At the PBE level, B1 zirconium carbide (remark: without LO-TO splitting) shows a highest-frequency Γ mode without LO–TO splitting of 425 1/cm. When ZrC (Fm-3m) is measured, the zone-centre TO phonon is 13 THz (zone-centre optical mode, TO and LO not distinguished).

According to PBE, In3PAsSb [#156] (remark: without LO-TO splitting) has a highest-frequency Γ mode without LO–TO splitting of 276 1/cm.

According to SevenNet-0 (machine-learned potential), HfVMo2N4 (hafnium vanadium molybdenum nitride) [#25] (remark: without LO-TO splitting) has a highest-frequency Γ mode without LO–TO splitting of 555 1/cm.

At the PET-OMat-S (machine-learned potential) level, GaB5P3As3 [#156] (remark: without LO-TO splitting) shows a highest-frequency Γ mode without LO–TO splitting of 750 1/cm.

According to Stillinger-Weber (force field), Cd4HgTe5 (cadmium mercury telluride) [#44] (remark: without LO-TO splitting) has a highest-frequency Γ mode without LO–TO splitting of 202 1/cm.

According to PBE, LuAlO3 [R3c] (remark: without LO-TO splitting) has a highest-frequency Γ mode without LO–TO splitting of 715 1/cm.

According to PET-OMat-S (machine-learned potential), MgZn [Fd-3m] (remark: without LO-TO splitting) has a highest-frequency Γ mode without LO–TO splitting of 258 1/cm.

According to PET-MAD-S 1.6 (machine-learned potential), GeSi5N8 [#6] (+3% strain along [010], no Poisson relaxation) (remark: without LO-TO splitting) has a highest-frequency Γ mode without LO–TO splitting of 1003 1/cm.

At the SevenNet-0 (machine-learned potential) level, MgCoTe4 [P21/c] (remark: without LO-TO splitting) shows a highest-frequency Γ mode without LO–TO splitting of 220 1/cm.

According to PET-OMat-S (machine-learned potential), CuPt-ordered InGaSb2 [R3m] (+2% uniaxial strain along [11-20], other dimensions held) (remark: without LO-TO splitting) has a highest-frequency Γ mode without LO–TO splitting of 188 1/cm.

According to PBE, a nanosheet of indium monotelluride (remark: without LO-TO splitting) has a highest-frequency Γ mode without LO–TO splitting of 195 1/cm.

At the MACE-MPA-0 (machine-learned potential) level, RuPtGeSi [#99] (remark: without LO-TO splitting) shows a highest-frequency Γ mode without LO–TO splitting of 299 1/cm.

At the PET-MAD-S 1.6+D3(BJ) (machine-learned potential) level, TiZrS4 (titanium zirconium sulfide) [#156] (uniaxial strain ε = +0.75% along [11-20]) (remark: without LO-TO splitting) shows a highest-frequency Γ mode without LO–TO splitting of 379 1/cm.

At the optB88-vdW level, AuAlTeSe [#25] (remark: without LO-TO splitting) shows a highest-frequency Γ mode without LO–TO splitting of 273 1/cm.

According to PBEsol, alpha-molybdenum diboride (+2.25% [0001]/[11-20] shear strain) (remark: doubtful: differences from other cells or methods may come from unequal k-meshes, smearings or other settings; without LO-TO splitting) has a highest-frequency Γ mode without LO–TO splitting of 853 1/cm.

At the MACE-MPA-0 (machine-learned potential) level, MgZrN2 [R-3m] (remark: without LO-TO splitting) shows a highest-frequency Γ mode without LO–TO splitting of 582 1/cm.